Simulation summary

Calculations on La2Pd4Cu3 [Cmce] with r2SCAN meta-GGA yield an ε2^inter(3 eV) of 14 and an ε2^inter(5 eV) of 7.8.
With r2SCAN+U, we obtain for Li2CaNpCl8 [P-1] an absolute value of the spin moment μS at the Np site (SOC included) of 2.72 Bohr magnetons and a net spin magnetic moment including spin–orbit interaction of 2.87 μB per formula unit.
With r2SCAN meta-GGA, we obtain for Sc4AuAl3 [P4/mmm] a scandium 3d density of states at the Fermi energy per eV per scandium atom of 0.78, a gold 5d density of states at the Fermi energy per eV per gold atom of 0.16 and an aluminum 3p density of states at the Fermi energy per eV per aluminum atom of 0.19.
Calculations on Sc5HfAl6 [Immm] with r2SCAN meta-GGA yield an unscreened Drude plasma energy of 3.08 eV, a smallest eigenvalue of the unscreened plasma frequency tensor of 2.87 eV, a lowest plasmon energy of 14.97 eV, a plasmonic figure of merit −ε′/ε″ at 633 nm of 0.01, a fraction of incident sunlight absorbed by an opaque specimen of 43 % and a fraction of daylight transmitted by a 10-nm-thick film of 17 %.
With r2SCAN meta-GGA, we obtain for MgPdGa4 [Cmcm] an E_f of -0.3 eV per atom.
Calculations on Zr2Rh2Ag [P4/mbm] with r2SCAN meta-GGA yield a V/N of 18 Å^3/atom.
With r2SCAN+U, we obtain for Sr4CoRe2O12 [R-3m] a largest on-site spin moment (sphere-integrated) of 2.62 Bohr magnetons.
With r2SCAN meta-GGA, we obtain for ordered Ba0.2Sr0.8Zn [P4/mmm] a bulk modulus of 27 GPa.
With r2SCAN meta-GGA, we obtain for Sr3Au2Ga9 [Immm] an intensity reflection coefficient at 450 nm of 63 %, an intensity reflection coefficient at 550 nm of 63 %, an intensity reflection coefficient at 633 nm of 61 % and an intensity reflection coefficient at 650 nm of 62 %.
With r2SCAN meta-GGA, we obtain for Y3AuO [Cmcm] a bulk modulus of 90 GPa.
With r2SCAN meta-GGA, we obtain for Mn2NbAl [Fm-3m] a NN Mn–Al separation of 2.69 Å and a NN Mn–Nb separation of 2.69 Å.
With r2SCAN meta-GGA, we obtain for alpha-BaZr(PO4)2 [C2/m] an oxygen 2p occupation number per atom of 5.0 and a VBM-referenced center of mass of the occupied O 2p partial DOS of -2.48 eV.